gaseous SnCl(OH)3, name: chlorotrihydroxotin by ωB97M-V without VV10//ωB97X-D3(BJ) => dipole moment 1.27 D
gas-phase reaction NbCl5 → NbCl4 + Cl by a collision-limit estimate on PBE0-D3(BJ) (remark: not checked against measurements) => log10 of an upper bound on the high-pressure rate constant in s⁻¹ (200 °C) -13.5, log10 of an upper bound on the high-pressure rate constant in s⁻¹ (300 °C) -8.1, log10 of an upper bound on the high-pressure rate constant in s⁻¹ (400 °C) -4.4
H transfer from CH3OH* to Me-amd* to form HMe-amd* and CH3O* on Rh(111), HMe-amd: N,N'-dimethylacetamidine, Me-amd: N,N'-dimethylacetamidinate by rev-vdW-DF2 => O-H distance in the transition state (breaking bond) 1.20 Å, N-H distance in the transition state (forming bond) 1.33 Å, magnitude of the transition state's imaginary frequency (rigid slab) 930 cm-1, net Bader charge on the adsorbate in the transition state -0.55 e, zero-point correction to the forward barrier -0.13 eV
clean (110) surface of molybdenum, full inhibitor layer of acetone (bound by acetone → C3H5O* + ½ H2), supercell area 1.54 nm², surface density 4.6 molecules per nm² by r2SCAN+rVV10 => mean length of the C-Mo bonds to the surface 2.35 Å, mean length of the O-Mo bonds to the surface 2.17 Å, mean Bader charge of a molecule's largest adsorbed fragment -1.16 e, change in the cell's dipole moment from the uninhibited surface (positive if its positive end points outward) 1.27 e Å
amorphous In-Ga-Zn oxide (In:Ga:Zn = 1:3:6), O atom (neighbours Ga at 1.82 Å (which has 4 O), In at 2.03 Å (5 O), Zn at 2.16 Å (5 O)), defect-free, quenched sample 1, 1 eV broadening, energy scale calibrated to ZnO's measured peak by r2SCAN with half a core hole (remark: not checked against measurements; a learned potential made the glass) => peak cross-section of the O K-edge absorption (1st of 3 peaks) 1.02 Mb, peak cross-section of the O K-edge absorption (2nd of 3 peaks) 0.76 Mb, peak cross-section of the O K-edge absorption (3rd of 3 peaks) 0.49 Mb
amorphous Ga-Zn oxide (Ga:Zn = 5:1), Zn atom (bonded to 4 O at 2.01 to 2.15 Å), defect-free, quenched sample 1 by r2SCAN with semicore states (remark: such values missed their lab check; a learned potential made the glass; the sign means little, as η is near 1) => quadrupole coupling C_Q of ⁶⁷Zn -17.7 MHz
dissociative electron attachment to gas-phase CF3SO3H yielding F⁻ and CF2SO2OH, parent molecule: trifluoromethanesulfonic acid by r2SCAN-D4//ωB97X-D3(BJ) (remark: not checked against measurements) => thermochemical threshold energy at 0 K 1.80 eV
Si nitride Si-N bond cleavage by HF2⁻ (Si(NH2)2(OH)-NHSiH3 cluster, aqueous phase), extra explicit waters: 3, etchant: 1 M, mechanism: associative by r2SCAN-D4/SMD//B3LYP-D4 (remark: this method missed its lab check; in ωB97M-V/SMD it lies below a neighboring minimum, so is no barrier from that side) => Gibbs energy of the second transition state relative to the separated reactants (H transfer, 25 °C) 23.3 kJ/mol, Gibbs energy of the third transition state relative to the separated reactants (H transfer, 25 °C) 26.6 kJ/mol, Gibbs energy of the fourth transition state relative to the separated reactants (Si-N breaks, 25 °C) -2.4 kJ/mol
Si(100)-(2×1) with the dangling bond of every dimer atom saturated by one Cl, I atom (bonded to Si of the surface) of reacted SiH2I2 (split into ClH2ISi (with Cl from the slab, with no bond to the surface) and I (on Si)), surface coverage 0.85 nm⁻² by HSE06 ΔSCF on r2SCAN+rVV10 geometries (remark: not checked against measurements; other products may be lower) => core-level I 3d5/2 binding-energy shift (relative to I bonded to Si in gaseous SiH2I2) -1.62 eV
amorphous SiOCN with 11% H (modelled as Si40O40N18C10H14), one Xe atom by rev-vdW-DF2 on r2SCAN+rVV10 geometries (remark: not checked against measurements; the glass is a bond-switching model) => solution energy at the lowest site (from the free gas, negative if bound, median over 5 cells) -0.38 eV
NiSi(010) (clean surface, Pnma indexing, b = shortest axis), C atom (bonded to H, 2 C and Pt) of intact adsorbed Pt(MeCp)Me3, surface coverage 0.89 nm⁻² by r2SCAN+rVV10 (remark: the thin slab distorts; the surface is metastable, as it has a lower form; partly dissociated, with a bond stretched by over 18%; at best metastable, as a reacted form is lower) => bond length C-H 1.11 Å, shortest bond length C-C 1.38 Å, longest bond length C-C 1.49 Å, bond length C-Pt 2.32 Å, height above the adsorbate-free surface's top heavy atom 2.3 Å
cubic In2O3, Fe_In, at the In site with 6 O neighbors (average distance 2.19 Å), spin moment 4 μB in the +1 charge state and 5 μB in the 0 charge state by HISS (remark: this method missed its lab check) => transition level above valence band (+1/0) 0.80 eV, transition level below conduction band (+1/0) 2.74 eV